DFT results

ωB97M-V/SMD//B3LYP-D4 gives the splitting in aqueous solution, by the F⁻ anion with the NH4⁺ cation, of the Si–N bond in the Si(OH)2F-NHSiH3 cluster used to model silicon nitride (1 M pre-complexed etchant, +3 explicit H2O, associative route) (remark: this method missed its lab check) a reactant-complex free energy at 25 °C, referenced to the free reactants of 10.5 kJ mol⁻¹, a ΔG of TS1 for Si-F bond formation at 25 °C with respect to the separate reactants of 24.1 kJ mol⁻¹, a Gibbs free energy of the first intermediate (adduct) relative to the separated reactants at 25 °C of 1.1 kJ mol⁻¹, a ΔG‡(TS2, H transfer) measured from the separated reactants at 25 °C of 26.6 kJ mol⁻¹, a G(INT2, adduct) − G(separated reactants) at 25 °C of 11.3 kJ mol⁻¹ and a G(TS3, Si-N breaking + H transfer) − G(separated reactants) at 25 °C of 12.4 kJ mol⁻¹. ωB97M-V/SMD//B3LYP-D4 gives the aqueous-phase oxidation of SiH(SiH3)2-SiH3 (a model cluster for silicon) by HO2⁻ at the Si-Si bond (no additional explicit water molecules, 1 M etchant, stepwise oxidation) (remark: this method missed its lab check; with so few waters the separated reactants lie too high, so the etchant seems too reactive) a reactant-complex free energy at 25 °C, referenced to the free reactants of 22.4 kJ mol⁻¹, a relative Gibbs energy of the intermediate adduct (25 °C, separated reactants taken as zero) of -8.1 kJ mol⁻¹, a G(TS2) − G(separated reactants) at 25 °C (TS2: Si–O formation, Si–Si and O–O cleavage) of 19.6 kJ mol⁻¹ and a G(product complex) − G(separated reactants) at 25 °C of -497.8 kJ mol⁻¹. LC-ωPBE-D3(BJ)/SMD//B3LYP-D4 gives Si–C bond cleavage by aqueous HF2⁻ in the low-k organosilicate cluster model Si(OH)3-CH3 (associative pathway, 2 additional explicit waters, etchant concentration 1 mol/L) (remark: this method missed its lab check) a reactant-complex free energy at 25 °C, referenced to the free reactants of 9.4 kJ mol⁻¹, a ΔG of TS1 for Si-F bond formation at 25 °C with respect to the separate reactants of 60.5 kJ mol⁻¹, a relative Gibbs energy of the intermediate adduct (25 °C, separated reactants taken as zero) of 49.3 kJ mol⁻¹, a G_rel(TS2) at 25 °C (Si–C bond rupture and H transfer, separated reactants = 0) of 159.9 kJ mol⁻¹ and a G(product complex) − G(separated reactants) at 25 °C of -83.1 kJ mol⁻¹. ωB97M-V/SMD//B3LYP-D4 predicts that aqueous acid attack by H3O⁺ on cluster-modeled SnO2 (Sn(OH)3-OSn(OH)3) with hydrolytic Sn-O bond rupture (extra explicit H2O: 4, etchant: 1 mol/L, reaction type: hydrolysis) (remark: this method missed its lab check; includes the metal's uptake of water; the metal may hold too few waters; forms with a further bridge, which can be much lower, were left out) has a reactant-complex free energy at 25 °C, referenced to the free reactants of -108.9 kJ mol⁻¹, a Gibbs energy of the transition state relative to the separated reactants (Sn-O breaks and 2 H transfers, 25 °C) of -57.8 kJ/mol and a G(product complex) − G(separated reactants) at 25 °C of -93.8 kJ mol⁻¹. ωB97M-V/C-PCM//B3LYP-D4 predicts that the aqueous oxidation of the Si-Si bond of SiF3-SiH2CH3 (a cluster model of carbon-doped silicon) by peracetic acid (explicit solvation by 3 extra waters, 1 molar etchant, oxidation in more than one elementary step) (remark: this method missed its lab check) has a reactant-complex free energy at 25 °C, referenced to the free reactants of 30.0 kJ mol⁻¹, a free energy of TS1 (Si–O formation with H transfer) relative to the isolated reactants at 25 °C of 46.7 kJ mol⁻¹, a relative Gibbs energy of the intermediate adduct (25 °C, separated reactants taken as zero) of 51.7 kJ mol⁻¹, a Gibbs energy at 25 °C of the second activated complex (formation of Si–O, scission of Si–Si and O–O, transfer of hydrogen) taking the separated reactants as zero of 67.9 kJ mol⁻¹ and a G(product complex) − G(separated reactants) at 25 °C of -524.9 kJ mol⁻¹. r2SCAN-D4/SMD//B3LYP-D4 gives the aqueous cleavage of the Si-Br bond of Si(SiH3)3-Br (a cluster model of silicon after a halogen's etch) by water (2 further explicit waters, in pure water, associative path) (remark: this method missed its lab check) a reactant-complex free energy at 25 °C, referenced to the free reactants of 22.8 kJ mol⁻¹, a relative Gibbs energy of the intermediate adduct (25 °C, separated reactants taken as zero) of 12.9 kJ mol⁻¹, a Gibbs free energy ΔG at 25 °C of the second transition state, in which the Si–Br bond breaks and H is transferred, referenced to infinitely separated reactants of 15.6 kJ mol⁻¹ and a G(product complex) − G(separated reactants) at 25 °C of 1.6 kJ mol⁻¹. PBE0-D3(BJ)/SMD//B3LYP-D4 predicts that the aqueous cleavage of the Si-B bond of SiH2(OH)-BH3⁻ (a cluster model of boron-doped silicon) by water (helped by NH3) (3 additional explicit water molecules, 1 M etchant, direct pathway without adduct formation) (remark: this method missed its lab check) has a reactant-complex free energy at 25 °C, referenced to the free reactants of 19.4 kJ mol⁻¹, a Gibbs free energy of TS1 relative to the separated reactants (2 H transfers) at 25 °C of 131.2 kJ mol⁻¹, a Gibbs energy of the uncleaved intermediate referenced to infinitely separated reactants at 25 °C of 53.9 kJ mol⁻¹, a Gibbs energy of the second transition state relative to the separated reactants (Si-O forms, Si-B breaks and 2 H transfers, 25 °C) of 69.0 kJ/mol and a G(product complex) − G(separated reactants) at 25 °C of -66.2 kJ mol⁻¹. r2SCAN-D4/SMD//B3LYP-D4 gives the wet-etch step in which aqueous HF2⁻ breaks the Ge-O bond of the GeO2 cluster model Ge(OH)3-OGe(OH)3 (etchant 1 mol dm⁻³, 1 additional explicit solvent water, associative mechanism) (remark: this method missed its lab check; with so few waters the separated reactants lie too high, so the etchant seems too reactive) a reactant-complex free energy at 25 °C, referenced to the free reactants of -13.8 kJ mol⁻¹, a ΔG of TS1 for Ge-F bond formation at 25 °C with respect to the separate reactants of 3.4 kJ mol⁻¹, a Gibbs free energy of the first intermediate (adduct) relative to the separated reactants at 25 °C of -6.9 kJ mol⁻¹, a G(INT2, adduct) − G(separated reactants) at 25 °C of -4.3 kJ mol⁻¹, a free energy of the third transition state (Ge-O bond breaking) with respect to the isolated reactants at 25 °C of 7.5 kJ mol⁻¹ and a G(product complex) − G(separated reactants) at 25 °C of -34.5 kJ mol⁻¹. r2SCAN-D4/SMD//B3LYP-D4 gives the aqueous cleavage of the Si-N bond of Si(OSiH3)2(OH)-NHSiH3 (a cluster model of silicon oxynitride) by HF (3 further explicit waters, etchant at 1 mol/L, associative path) (remark: this method missed its lab check) a reactant-complex free energy at 25 °C, referenced to the free reactants of 13.9 kJ mol⁻¹. ωB97M-V/SMD//B3LYP-D4 gives the aqueous cleavage of the Zr-O bond of Zr(OSiH3)2(OH)-OSiH3 (a cluster model of a silicate of Zr) by acid hydrolysis with H3O⁺ (extra explicit H2O: 3, etchant: 1 mol/L, reaction type: hydrolysis) (remark: this method missed its lab check; includes the metal's uptake of water; the metal may hold too few waters; forms with a further bridge, which can be much lower, were left out) a reactant-complex free energy at 25 °C, referenced to the free reactants of -51.7 kJ mol⁻¹, a relative Gibbs free energy of the Zr–O cleavage TS at 25 °C (separated reactants = 0) of -5.4 kJ mol⁻¹ and a G(product complex) − G(separated reactants) at 25 °C of -18.8 kJ mol⁻¹. PBE0-D3(BJ)/SMD//B3LYP-D4 predicts that the aqueous cleavage of the Si-N bond of the silicon-rich nitride cluster model Si(SiH3)3-NHSiH3 by OH⁻ (associative pathway, 3 additional explicit waters, etchant concentration 1 mol/L) (remark: this method missed its lab check) has a reactant-complex free energy at 25 °C, referenced to the free reactants of 27.0 kJ mol⁻¹, a ΔG of TS1 for Si-O bond formation at 25 °C with respect to the separate reactants of 45.0 kJ mol⁻¹, a relative Gibbs energy of the intermediate adduct (25 °C, separated reactants taken as zero) of 23.6 kJ mol⁻¹, a Gibbs free energy ΔG at 25 °C of the second transition state, in which the Si–N bond breaks and H is transferred, referenced to infinitely separated reactants of 65.3 kJ mol⁻¹ and a G(product complex) − G(separated reactants) at 25 °C of -23.8 kJ mol⁻¹. r2SCAN-D4/SMD//B3LYP-D4 predicts that cleavage of the Hf–O bond of Hf(OSiH3)2(OH)–OSiH3, a molecular model of hafnium silicate, by H2O2 in aqueous solution with retention of the O–O linkage (3 additional explicit water molecules, 1 M etchant, pathway in which the metal first binds the incoming group) (remark: this method missed its lab check; includes the metal's uptake of water; the metal may hold too few waters; forms with a further bridge, which can be much lower, were left out) has a reactant-complex free energy at 25 °C, referenced to the free reactants of -45.7 kJ mol⁻¹, a free energy of TS1 (Hf–O formation with H transfer) relative to the isolated reactants at 25 °C of -5.0 kJ mol⁻¹, a free-energy difference at 25 °C (first intermediate, with the bond intact and a non-water entering group attached to the metal, minus separated reactants) of -51.7 kJ mol⁻¹, a ΔG(TS2, 2 H transfers) vs. separated reactants at 25 °C of -31.9 kJ mol⁻¹, a free energy of intermediate 2, with the bond unbroken and a new non-aqua ligand on the metal centre, relative to the isolated reactants at 25 °C of -27.1 kJ mol⁻¹ and a free energy of the third transition state (Hf-O bond breaking) with respect to the isolated reactants at 25 °C of -1.3 kJ mol⁻¹. PBE0-D3(BJ)/SMD//B3LYP-D4 gives OH⁻ attack on Ge(GeH3)(SiH3)2–H (molecular model of SiGe) in water with rupture of the Ge–H bond (3 additional explicit water molecules, 1 M etchant, direct pathway without adduct formation) (remark: this method missed its lab check) a reactant-complex free energy at 25 °C, referenced to the free reactants of 32.1 kJ mol⁻¹, a free energy barrier measured from the isolated reactants at 25 °C for forming Ge–O and breaking Ge–H with H transfer of 129.1 kJ mol⁻¹ and a G(product complex) − G(separated reactants) at 25 °C of 31.3 kJ mol⁻¹. ωB97M-V/SMD//B3LYP-D4 gives H3O⁺ attack on SiH2F-SiH3 (a molecular model of silicon) in water with hydrolysis of the Si–Si bond (associative pathway, 3 additional explicit waters, etchant concentration 1 mol/L) (remark: this method missed its lab check; probably too high, as the hydronium must stay beside the bond) a reactant-complex free energy at 25 °C, referenced to the free reactants of 34.4 kJ mol⁻¹, a relative Gibbs energy of the intermediate adduct (25 °C, separated reactants taken as zero) of 48.4 kJ mol⁻¹, a Gibbs free energy change from the separate reactants to transition state 2 (Si–Si bond rupture with 2 H transfers) at 25 °C of 154.5 kJ mol⁻¹ and a G(product complex) − G(separated reactants) at 25 °C of -63.6 kJ mol⁻¹. r2SCAN-D4/SMD//B3LYP-D4 gives N(CH3)4⁺-assisted Si–Ge cleavage by aqueous OH⁻ in the SiH(GeH3)(OH)-GeH3 model of SiGe (1 M pre-complexed etchant, +3 explicit H2O, associative route) (remark: this method missed its lab check) a reactant-complex free energy at 25 °C, referenced to the free reactants of -22.2 kJ mol⁻¹, a ΔG of TS1 for Si-O bond formation at 25 °C with respect to the separate reactants of 35.1 kJ mol⁻¹, a Gibbs free energy of the first intermediate (adduct) relative to the separated reactants at 25 °C of 0.5 kJ mol⁻¹, a G_rel of intermediate 2 after bond scission and attachment of a new group to the center (25 °C, reference: separated reactants) of -30.7 kJ mol⁻¹, a G_rel of the 3rd TS (H transfer, T = 25 °C, zero at separated reactants) of -30.1 kJ mol⁻¹ and a G(product complex) − G(separated reactants) at 25 °C of -87.9 kJ mol⁻¹. ωB97M-V/SMD//B3LYP-D4 predicts that the aqueous cleavage of the Si-Si bond of Si(SiH3)(OH)2-SiH3 (a cluster model of silicon) by water (1 further explicit water, in pure water, associative path) (remark: this method missed its lab check) has a reactant-complex free energy at 25 °C, referenced to the free reactants of 12.8 kJ mol⁻¹, a free energy of TS1 with respect to the isolated reactants at 25 °C (Si–O formation with 2 H transfers) of 111.6 kJ mol⁻¹, a relative Gibbs energy of the intermediate adduct (25 °C, separated reactants taken as zero) of 97.6 kJ mol⁻¹, a ΔG(separated reactants → TS2) at 25 °C (H transfer with Si–Si bond breaking) of 111.5 kJ mol⁻¹ and a G(product complex) − G(separated reactants) at 25 °C of -97.5 kJ mol⁻¹. ωB97M-V/C-PCM//B3LYP-D4 predicts that the aqueous reaction Ti(OSiH3)2(OH)-OSiH3 + HF (Ti–O cleavage, Ti silicate cluster model) (3 additional explicit water molecules, 1 M etchant, pathway in which the metal first binds the incoming group) (remark: this method missed its lab check; includes the metal's uptake of water; the metal may hold too few waters; forms with a further bridge, which can be much lower, were left out) has a reactant-complex free energy at 25 °C, referenced to the free reactants of 5.3 kJ mol⁻¹, a free energy of TS1 (Ti–F formation with H transfer) relative to the isolated reactants at 25 °C of 35.5 kJ mol⁻¹, a free-energy difference at 25 °C (first intermediate, with the bond intact and a non-water entering group attached to the metal, minus separated reactants) of -35.2 kJ mol⁻¹, a ΔG‡(TS2, H transfer) measured from the separated reactants at 25 °C of 17.9 kJ mol⁻¹, a free energy of intermediate 2, with the bond unbroken and a new non-aqua ligand on the metal centre, relative to the isolated reactants at 25 °C of -6.3 kJ mol⁻¹ and a free energy of the third transition state (Ti-O bond breaking) with respect to the isolated reactants at 25 °C of 16.4 kJ mol⁻¹. ωB97M-V/SMD//B3LYP-D4 gives the wet-etch step in which aqueous OH⁻ breaks the Ge-O bond of the GeO cluster model Ge(OH)-OGeOH (associative pathway, 3 additional explicit waters, etchant concentration 1 mol/L) (remark: this method missed its lab check) a reactant-complex free energy at 25 °C, referenced to the free reactants of 18.9 kJ mol⁻¹, a free energy of TS1 (Ge–O formation with H transfer) relative to the isolated reactants at 25 °C of 18.9 kJ mol⁻¹, a Gibbs free energy of the first intermediate (adduct) relative to the separated reactants at 25 °C of -50.2 kJ mol⁻¹, a ΔG(TS2, 2 H transfers) vs. separated reactants at 25 °C of 7.4 kJ mol⁻¹, a G(INT2, adduct) − G(separated reactants) at 25 °C of -8.1 kJ mol⁻¹ and a free energy of the third transition state (Ge-O bond breaking) with respect to the isolated reactants at 25 °C of 22.7 kJ mol⁻¹. r2SCAN-D4/SMD//B3LYP-D4 gives the scission of the Si-N bond of SiF3-N(SiH3)2 (a Si3N4 model cluster) by OH⁻ in aqueous solution (associative pathway, 2 additional explicit waters, etchant concentration 1 mol/L) (remark: this method missed its lab check) a reactant-complex free energy at 25 °C, referenced to the free reactants of 32.8 kJ mol⁻¹, a relative Gibbs energy of the intermediate adduct (25 °C, separated reactants taken as zero) of -87.0 kJ mol⁻¹, a relative Gibbs energy of TS2 at 25 °C (Si-N cleavage and 2 H transfers, separated reactants set to zero) of -18.9 kJ mol⁻¹ and a G(product complex) − G(separated reactants) at 25 °C of -107.3 kJ mol⁻¹. LC-ωPBE-D3(BJ)/SMD//B3LYP-D4 predicts that the aqueous cleavage of the Si-N bond of the silicon oxynitride cluster model Si(OSiH3)(NH2)2-NHSiH3 by F⁻ with NH4⁺ (1 M pre-complexed etchant, +3 explicit H2O, associative route) (remark: this method missed its lab check) has a reactant-complex free energy at 25 °C, referenced to the free reactants of 20.3 kJ mol⁻¹, a ΔG of TS1 for Si-F bond formation at 25 °C with respect to the separate reactants of 45.7 kJ mol⁻¹, a Gibbs free energy of the first intermediate (adduct) relative to the separated reactants at 25 °C of 28.3 kJ mol⁻¹, a ΔG‡(TS2, H transfer) measured from the separated reactants at 25 °C of 43.3 kJ mol⁻¹, a G(INT2, adduct) − G(separated reactants) at 25 °C of 24.2 kJ mol⁻¹ and a free energy of the third transition state (Si-N bond breaking) with respect to the isolated reactants at 25 °C of 36.2 kJ mol⁻¹. PBE0-D3(BJ)/SMD//B3LYP-D4 predicts that H3PO4 attack on an AlF2(H2O)-OAl(OH)2(H2O) cluster representing Al2O3 with Al–O bond rupture in aqueous medium (3 additional explicit water molecules, 1 M etchant, pathway in which the metal first binds the incoming group) (remark: this method missed its lab check; includes the metal's uptake of water; the metal may hold too few waters; forms with a further bridge, which can be much lower, were left out) has a reactant-complex free energy at 25 °C, referenced to the free reactants of -40.0 kJ mol⁻¹, a ΔG of TS1 for Al-O bond formation at 25 °C with respect to the separate reactants of -13.3 kJ mol⁻¹, a Gibbs free energy of the intermediate (bond intact, new non-water ligand on the metal) relative to the separated reactants at 25 °C of -54.0 kJ mol⁻¹ and a G(product complex) − G(separated reactants) at 25 °C of -47.6 kJ mol⁻¹. PBE0-D3(BJ)/SMD//B3LYP-D4 gives Si(CH3)(OH)2–OSiH3 + H3O⁺(aq) (Si–O acid hydrolysis, low-k OSG cluster model) (no additional explicit waters, 1 M etchant, associative pathway) (remark: this method missed its lab check; with so few waters the separated reactants lie too high, so the etchant seems too reactive) a reactant-complex free energy at 25 °C, referenced to the free reactants of -16.2 kJ mol⁻¹, a ΔG of TS1 for Si-O bond formation at 25 °C with respect to the separate reactants of 63.8 kJ mol⁻¹, a relative Gibbs energy of the intermediate adduct (25 °C, separated reactants taken as zero) of 52.4 kJ mol⁻¹, a free energy of the second transition state (Si–O bond breaking) relative to the isolated reactants at 25 °C of 56.3 kJ mol⁻¹ and a G(product complex) − G(separated reactants) at 25 °C of 16.4 kJ mol⁻¹. ωB97M-V/SMD//B3LYP-D4 predicts that aqueous Si-Si bond cleavage of SiH(OH)-Si by water with H3PO4 assisting, ten-atom silicon cage capped with H, edge site, as on the (100) face (cluster model) (associative pathway, 3 additional explicit waters, etchant concentration 1 mol/L) (remark: this method missed its lab check) has a reactant-complex free energy at 25 °C, referenced to the free reactants of 10.9 kJ mol⁻¹, a Gibbs free energy of the first intermediate (adduct) relative to the separated reactants at 25 °C of 89.6 kJ mol⁻¹, a free energy of the second transition state (Si–Si bond breaking) with respect to the isolated reactants at 25 °C of 93.6 kJ mol⁻¹, a G_rel of intermediate 2 after bond scission and attachment of a new group to the center (25 °C, reference: separated reactants) of 77.5 kJ mol⁻¹, a Gibbs free energy of TS3 (2 H transfers) relative to the separated reactants at 25 °C of 78.0 kJ mol⁻¹ and a G(product complex) − G(separated reactants) at 25 °C of -51.2 kJ mol⁻¹. r2SCAN-D4/SMD//B3LYP-D4 gives aqueous B–O bond breaking by the OH⁻ ion in borosilicate glass modeled as the cluster [BF3-OSiH3]⁻ (3 additional explicit water molecules, 1 M etchant, direct pathway without adduct formation) (remark: this method missed its lab check; continuum solvation is poor at so high a charge) a reactant-complex free energy at 25 °C, referenced to the free reactants of 29.3 kJ mol⁻¹, a ΔG_TS (relative to separated reactants, B-O formation, B-O cleavage, H transfer, T = 25 °C) of 179.6 kJ mol⁻¹ and a G(product complex) − G(separated reactants) at 25 °C of -0.8 kJ mol⁻¹.